Calculated properties

Task: estimate the ωB97X-D3(BJ) result for gaseous Se(OH)(OtBu) (name: (tert-butoxo)(hydroxo)selenium).
Answer: shortest centre–ligand Se–O bond distance 1.766 Å, maximum centre-to-ligand Se–O distance 1.787 Å and O-Se-O bond angle 101 °